With r²SCAN with HSE06 band edges, we obtain for the Hf$_{2}$Au/Ga$_{2}$AsP(001) interface (remark: this method failed its lab check) an electron injection barrier of 0.68 eV and a hole injection barrier of 1.13 eV.